{"compound": "zinc blende AlAs", "space_group": "F-43m, cubic", "method": "DFT-PBE", "magnetic moment [μB per atom]": 0.00}
{"compound": "BaS2O7", "space_group": "C2, monoclinic", "method": "hybrid DFT (HSE06)", "magnetic moment [μB per atom]": 0.00}
{"compound": "TcTaHf2", "space_group": "P4mm, tetragonal", "method": "r2SCAN+rVV10", "magnetic moment [μB per atom]": 0.00}
{"compound": "SbSBrCl6", "space_group": "P-1, triclinic", "method": "r2SCAN+D4", "magnetic moment [μB per atom]": 0.00}
{"compound": "AuAgLa", "space_group": "Pnma, orthorhombic", "method": "DFT (r2SCAN)", "magnetic moment [μB per atom]": 0.00}
{"compound": "Fe2TiP2", "space_group": "Pnma, orthorhombic", "method": "DFT (r2SCAN)", "magnetic moment [μB per atom]": 0.00}
{"compound": "HfBa2S4", "space_group": "I4/mmm, tetragonal", "method": "r2SCAN+D3", "magnetic moment [μB per atom]": 0.00}
{"compound": "In2Pt3PdDy2", "space_group": "P-4m2, tetragonal", "method": "DFT-PBE", "remark": "4f moments left out", "magnetic moment [μB per atom]": 0.00}
{"compound": "Ti2BaRaSe6", "space_group": "Pmn21, orthorhombic", "method": "HSEsol", "magnetic moment [μB per atom]": 0.00}
{"compound": "IrFe4MnHf2", "space_group": "Fd-3m, cubic", "method": "DFT (r2SCAN)", "magnetic moment [μB per atom]": 1.49}
{"compound": "rock salt VN", "method": "DFT-PBE", "magnetic moment [μB per atom]": 0.00}
{"compound": "PbGeAs2O8", "space_group": "C2/m, monoclinic", "method": "DFT (r2SCAN)", "magnetic moment [μB per atom]": 0.00}